[PET-OMAD-S (machine-learned potential)] sphalerite ZnTe: VRH Poisson's ratio = 0.294, polycrystalline P-wave velocity = 3.749 km s⁻¹, isotropic aggregate VS = 2.025 km s⁻¹, θD from elastic constants = 221.5 K [experiment: Poisson's ratio 0.31, longitudinal speed of sound 3.8 km/s (298 K), Debye temperature 226 K (sphalerite, 0 K)]
[PBEsol] zincblende SiC, ε_biax = +1% in the (110) plane: VRH Poisson's ratio = 0.158, polycrystalline P-wave velocity = 11.95 km s⁻¹, isotropic aggregate VS = 7.617 km s⁻¹, θD from elastic constants = 1138 K [experiment: SiC (3C, F-43m): Poisson's ratio 0.17 (298 K, isotropic aggregate average from single-crystal elastic constants); unstrained SiC (3C, F-43m): Debye temperature 1200 K (300 K); unstrained SiC (cubic, F-43m): longitudinal speed of sound 11.2 km/s; unstrained SiC (phase not stated): transverse speed of sound 7.27 km/s (approximate)]
[PBEsol] Na2O (Fm-3m): VRH Poisson's ratio = 0.229, polycrystalline P-wave velocity = 6.123 km s⁻¹, isotropic aggregate VS = 3.630 km s⁻¹, θD from elastic constants = 495.6 K
[LDA] zincblende BeSe: VRH Poisson's ratio = 0.226, polycrystalline P-wave velocity = 5.990 km s⁻¹, isotropic aggregate VS = 3.564 km s⁻¹, θD from elastic constants = 461.3 K
[PBE] rocksalt YAs: VRH Poisson's ratio = 0.227, polycrystalline P-wave velocity = 5.139 km s⁻¹, isotropic aggregate VS = 3.054 km s⁻¹, θD from elastic constants = 345.6 K
[PET-OMAD-S (machine-learned potential)] YHg (Pm-3m): VRH Poisson's ratio = 0.325, polycrystalline P-wave velocity = 3.241 km s⁻¹, isotropic aggregate VS = 1.651 km s⁻¹, θD from elastic constants = 189.5 K